First-principles data

[r²SCAN] (100)-oriented Mn2LuGe2 surface (I4/mmm, #139), 7.7 Å thin film (remark: doubtful): E_surf = 1.5 J/m2
[PBEsol] (11-20)-oriented ordered Sr0.5Ca0.5AuSn surface (P-3m1, #164), 7.2 Å thin film: E_surf = 1.0 J/m2
[optPBE-vdW] (110)-oriented IrRuO4 surface (I4_1md, #109), 4.5 Å thin film (remark: doubtful: it includes the strain energy of another functional's geometry): E_surf = 1.9 J/m2
[r2SCAN+D3(BJ)] ZrIn2Al (I4/mmm), (100) surface, 10.3 Å film: E_surf = 1.6 J/m2
[r²SCAN] (10-10)-oriented MgCsBr3 surface (P6_3/mmc, #194), 19.6 Å thin film: E_surf = 0.1 J/m2
[SevenNet-l3i5 (machine-learned potential)] (100)-oriented GaSb surface (I-4m2, #119), 5.5 Å thin film: E_surf = 0.1 J/m2
[rVV10] (100)-oriented BaLi2GeO4 surface (I-42m, #121), 13.4 Å thin film (remark: doubtful: it includes the strain energy of another functional's geometry): E_surf = 1.0 J/m2
[optB88-vdW] (11-20)-oriented RuLa2Si surface (R3m, #160), 8.4 Å thin film (remark: doubtful: it includes the strain energy of another functional's geometry): E_surf = 1.0 J/m2
[r²SCAN] (10-10)-oriented Rh5W surface (P-62m, #189), 8.1 Å thin film: E_surf = 2.8 J/m2
[HSE06] (101)-oriented Al5Pt4Rh surface (P4/m, #83), 5.6 Å thin film (remark: doubtful: it includes the strain energy of another functional's geometry): E_surf = 1.6 J/m2
[r2SCAN+D3(BJ)] (110)-oriented Zn5Cu4Pd surface (P4/mmm, #123), 8.3 Å thin film (remark: doubtful: it includes the strain energy of another functional's geometry): E_surf = 1.8 J/m2
[HSE06] TaNi4Al5 (P4/mmm), (110) surface, 6.0 Å film (remark: doubtful: it includes the strain energy of another functional's geometry): E_surf = 1.9 J/m2
[PBEsol] VAu3 (P4/nmm), (110) surface, 11.0 Å film: E_surf = 1.4 J/m2
[r²SCAN] Sr2Zn6Ga3 (P-62m), (10-10) surface, 6.7 Å film: E_surf = 0.8 J/m2
[PBEsol] CrB4 (Pnnm), (001) surface, 7.1 Å film: E_surf = 3.6 J/m2
[MACE-MPA-0 (machine-learned potential)] BaInGa2Ge (C2), (100) surface, 9.7 Å film: E_surf = 0.4 J/m2
[PBEsol] (100)-oriented TaHf2Mg3N6 surface (C2/m, #12), 13.3 Å thin film: E_surf = 1.3 J/m2
[r²SCAN] (0001)-oriented In2Te3 surface (R-3c, #167), 13.3 Å thin film: E_surf = 0.1 J/m2
[PET-MAD-S 1.6 (machine-learned potential)] (010)-oriented NbAgRb2S4 surface (Fddd, #70), 13.5 Å thin film: E_surf = 0.2 J/m2
[r2SCAN+D3(BJ)-ATM+SOC] (001)-oriented Ru5Sc6Ge surface (Immm, #71), 20.2 Å thin film (remark: doubtful: it includes the strain energy of another functional's geometry): E_surf = 2.4 J/m2
[HSEsol] (11-20)-oriented PdCo4 surface (R-3m, #166), 7.6 Å thin film (remark: doubtful: it includes the strain energy of another functional's geometry): E_surf = 1.8 J/m2
[SevenNet-0 (machine-learned potential)] (100)-oriented Ga2ZnPdLa surface (I-4m2, #119), 4.3 Å thin film: E_surf = 0.9 J/m2
[PBEsol] (10-10)-oriented β-Cr2N surface (P-31m, #162), 4.1 Å thin film: E_surf = 3.0 J/m2
[EAM (force field)] Co4Ni5 (I4/mmm), (001) surface, 6.9 Å film: E_surf = 2.0 J/m2
[HISS] (110)-oriented B1 ScSe surface, 15.3 Å thin film (remark: doubtful: it includes the strain energy of another functional's geometry): E_surf = 0.8 J/m2
[HISS+SOC] (010)-oriented ordered GaP0.75Sb0.25 surface (Cm, #8), 5.9 Å thin film (remark: doubtful: it includes the strain energy of another functional's geometry): E_surf = 0.8 J/m2
[PET-OMat-S (machine-learned potential)] LaGe (Cmcm), (100) surface, 6.8 Å film: E_surf = 1.0 J/m2
[PET-OMat-S (machine-learned potential)] (100)-oriented InZnMg3 surface (C2/m, #12), 10.0 Å thin film: E_surf = 0.5 J/m2
[PBEsol] (110)-oriented rock-salt ZnO surface, 4.5 Å thin film: E_surf = 1.8 J/m2
[optB88-vdW] TiPt2Cu (P4/mmm), (110) surface, 9.1 Å film (remark: doubtful: it includes the strain energy of another functional's geometry): E_surf = 1.6 J/m2
[r2SCAN+rVV10] (010)-oriented La6GeTe5 surface (C2/m, #12), 13.5 Å thin film (remark: doubtful: it includes the strain energy of another functional's geometry): E_surf = 0.8 J/m2
[PET-OMAD-S (machine-learned potential)] (001)-oriented PtY2Si surface (P2_1/m, #11), 7.3 Å thin film: E_surf = 1.3 J/m2